Simulation summary

Within rVV10, C16H24B2P2 (P-1) (at 0.5 GPa) is found to have a conduction-band effective mass of 2.29 m_0.
Within DFT (PBEsol), tetragonal Ga2Se2Te (I4_1md) (+1% biaxial strain in the (100) plane) (remark: doubtful) is found to have a conduction-band effective mass of 0.36 m_0.
tetragonal ScGaCu2S4 (I-4) was studied in WC, where its conduction-band effective mass equals 0.80 m_0.
Within SOGGA, LaCdPS (R-3m) is found to have a conduction-band effective mass of 0.19 m_0.
Experiment gives Ar (Fm-3m) an electron mass of 0.5 m_e (solid, from Wannier series of Xe impurity, impurity exciton spectra). fcc Ar (Fm-3m) was studied in r2SCAN meta-GGA, where its conduction-band effective mass equals 0.61 m_0.
SrAg2S2 (P-3m1) was studied in r2SCAN meta-GGA, where its conduction-band effective mass equals 0.19 m_0.
MoS3 (Pnma) (+2.4% biaxial strain in the (001) plane) was studied in non-SCC DFTB+LJ (tight binding) (remark: doubtful), where its conduction-band effective mass equals 2.58 m_0.
K2BaSiSe4 (I-42m) was studied in PBEsol+D3, where its conduction-band effective mass equals 0.26 m_0.
monoclinic C12Cl8N4Se2 (C2/m) was studied in rVV10 (remark: doubtful: the gap is so narrow that the bands may be inverted), where its conduction-band effective mass equals 6.93 m_0.
Within DFT-LDA, monoclinic AgYSe2 (C2/m) is found to have a conduction-band effective mass of 0.18 m_0.
Within DFT-LDA, orthorhombic ordered CdSe0.125Te0.875 (Pmm2) is found to have a conduction-band effective mass of 0.05 m_0.
Within DFT-LDA, tetragonal bismuth oxybromide (P4/nmm) (-1.5% biaxial strain in the (001) plane) is found to have a conduction-band effective mass of 0.33 m_0.
Within r2SCAN+D3(BJ)-ATM, C4H5N3O2 (P1) (at 8 GPa) (remark: doubtful) is found to have a conduction-band effective mass of 1.98 m_0.
Within TPSS, tetragonal WMoBa2O8 (I-4) (remark: doubtful) is found to have a conduction-band effective mass of 2.11 m_0.
Within TASK, tetragonal SnMgLi2Te4 (I-4) is found to have a conduction-band effective mass of 0.68 m_0.
tetragonal Pb2TiCaO6 (P4mm) was studied in DFT (PBEsol), where its conduction-band effective mass equals 0.39 m_0.
Within MVS, tetragonal Mn2SiSe4 (I-42m) is found to have a conduction-band effective mass of 0.86 m_0.
monoclinic Pt2HfS6 (C2/m) was studied in vdW-DF-cx, where its conduction-band effective mass equals 0.60 m_0.
Within DFT (PBEsol), monoclinic Zn4SeTe2S (Cm) (+0.8% uniaxial strain along [001]) is found to have a conduction-band effective mass of 0.11 m_0.
Rb2SrSn2Se4 (C2/m) was studied in SG4, where its conduction-band effective mass equals 0.32 m_0.
Within HSE06 hybrid DFT, RbSrCl3 (P4/mbm) is found to have a conduction-band effective mass of 0.44 m_0.
Within DFT (PBEsol), orthorhombic Zn2SbPO6 (Cmcm) is found to have a conduction-band effective mass of 0.81 m_0.
monoclinic K4CuAgSbBi (Cm) (+1.5% uniaxial strain along [001]) was studied in r2SCAN meta-GGA, where its conduction-band effective mass equals 0.32 m_0.
Within rev-vdW-DF2, trigonal SnHf2S2Se4 (P3m1) (remark: doubtful: the gap is so narrow that the bands may be inverted) is found to have a conduction-band effective mass of 0.43 m_0.
Within r2SCAN meta-GGA, Ba3RhC3N3 (P63/m) (-1.6% uniaxial strain along [11-20]) is found to have a conduction-band effective mass of 0.73 m_0.
rhombohedral ZnPdY2O6 (R-3) was studied in DFT (PBEsol), where its conduction-band effective mass equals 2.61 m_0.
rhombohedral Zn4Mg3Se7 (R3m) was studied in HLE16, where its conduction-band effective mass equals 0.25 m_0.
Within DFT (PBEsol), cubic ordered Zr0.75Ti0.25O2 (P-43m) (at 7.5 GPa) (remark: doubtful) is found to have a conduction-band effective mass of 1.87 m_0.
Within r2SCAN meta-GGA, rhombohedral ZnK4AsP (R3m) is found to have a conduction-band effective mass of 0.28 m_0.
triclinic PdZr2S6 (P-1) (on the lattice of Ti2PdS6) was studied in HSE06+D3, where its conduction-band effective mass equals 0.53 m_0.
Within DFT (PBEsol), trigonal Sr6SbP5 (P31m) (remark: doubtful: the gap is so narrow that the bands may be inverted) is found to have a conduction-band effective mass of 0.27 m_0.
triclinic C18H10Cl2O2Se2 (P-1) (at 1 GPa) was studied in rVV10, where its conduction-band effective mass equals 4.26 m_0.